First-principles data

| crystal | space group | system | theory | remark | result |
|---|---|---|---|---|---|
| RhCo4Ga5 | P4/mmm | (110) surface, 4.1 Å film | DFT-LDA | - | magnetic moment 0.23 μB/atom |
| orthorhombic IrCo₅Al₆ | #65 | (010) surface, 6.1 Å thin film | r2SCAN meta-GGA | - | average nearest-neighbor distance 2.438 Å; slab thickness d between the centres of the outermost atoms 4.244 Å; min. internuclear distance 2.384 Å |
| monoclinic MgCd₄Se₂Te₃ | #8 | neutral selenium-site vacancy (site 2 of 2), 30-atom supercell, elemental reference states | r2SCAN meta-GGA | - | formation energy E_f 3.23 eV |
| Fe5B2Si | Fmmm | Pb substituting for Fe (4-fold site), 1 in 20 | HSE06 hybrid DFT | - | electronic density of states near the Fermi level (within about 0.4 eV) 0.276 states/eV per atom; spin polarization ratio near the Fermi energy -31.93 %; total spin magnetic moment of the cell 49.31 μ_B; max. atomic spin moment m_s 2.941 μ_B |
| SnGe2Te6 | C2/c | (110) surface, 8.7 Å film | MS1 | - | workfunction 5.21 eV |
| tetragonal Cs₂TiBr₅I | #107 | (100) surface, 11.5 Å thin film | HSE06 hybrid DFT | - | conduction band minimum below the vacuum level 4.31 eV |
| orthorhombic Li₃RhH₄ | #63 | nickel at the rhodium position, 1 in every 8 substituted | DFT (PBEsol) | - | substitution energy E_sub 1.03 eV |
| Sc5CuZn4 | P4/mmm | neutral Sc vacancy (site 3 of 3), 40-atom cell | r2SCAN meta-GGA | - | electronic density of states near the Fermi level (within about 0.4 eV) 0.716 states/eV per atom |
| hexagonal Ti₃Se₄ | #176 | molybdenum at the titanium position, 1 in every 12 substituted | PET-MAD-S 1.6 (machine-learned potential) | - | substitution energy E_sub 2.15 eV |
| trigonal Ru₃IrCo₃ | #156 | manganese at the ruthenium position (site 6 of 6), 16.7% Mn-doped | r2SCAN meta-GGA | - | electronic density of states near the Fermi level (within about 0.4 eV) 0.921 states/eV per atom; spin polarization ratio near the Fermi energy -12.89 %; total spin magnetic moment of the cell 13.26 μ_B; max. atomic spin moment m_s 3.039 μ_B |
| Mg4ZrZn5 | P4/mmm | (110) surface, 4.5 Å film | r2SCAN+D3(BJ) | doubtful: it includes the strain energy of another functional's geometry | surface energy γ 1.17 J/m^2 |
| tetragonal Y₄Au₃Zn | #123 | (110) surface, 5.0 Å thin film | DFT (PBEsol) | - | workfunction 3.40 eV |